Simulation summary

Calculations on Mg6SSe5 (Cm) with GLLB-SC (remark: doubtful) yield a harmonic mean of the directional hole effective masses of 0.669 m0.